## single-layer AgLaP2Se6 with the CuInP2S6 structure, uniform polarization reversal at fixed lattice, starting with the dipole pointing down, s is the path length over all atoms
r2SCAN+rVV10 results
remark: not checked against measurements
signed offset of the mobile cation above the layer's midplane at s = 0.25 Å: 0.57 angstrom
signed offset of the mobile cation above the layer's midplane at s = 0.51 Å: 0.42 angstrom
signed offset of the mobile cation above the layer's midplane at s = 0.76 Å: 0.28 angstrom
signed offset of the mobile cation above the layer's midplane at s = 0.99 Å: 0.14 angstrom
signed offset of the mobile cation above the layer's midplane at s = 1.26 Å: 0.00 angstrom